First-principles data

At the PBE0 level, PbCdHgZn₃Se₆ (Cm, monoclinic) shows a calculated band gap of 2.41 eV.
According to r²SCAN, Sn₅Ge₃ (P4̄3m, cubic) has a calculated band gap of 0.00 eV.
According to PBE+D3(BJ), a 2D sheet of 1T-niobium diselenide (3 layers) has a calculated band gap of 0.00 eV. As measured, bulk NbSe2 (P63/mmc) has a band gap of 0 eV (a metal, no gap).
According to DFT-LDA, GaAlAs₂(100) (Pmn2₁, orthorhombic) (6.1 Å film) has a calculated band gap of 0.36 eV.
At the LDA (VWN) level, B2 AuMg(110) (Pm3̄m, cubic) (18.4 Å film) shows a calculated band gap of 0.00 eV.
At the HSE level, HZO (Pc, monoclinic) shows a calculated band gap of 5.54 eV.
At the HSE03 level, antimony(III) telluride (Pnma, orthorhombic) shows a calculated band gap of 0.55 eV. When Sb2Te3 (phase not stated) is measured, the band gap is 0.3 eV (approximate value, p-type).
According to HSEsol, ScAlN₂(112̄0) (R3m, rhombohedral) (9.7 Å film) has a calculated band gap of 3.10 eV.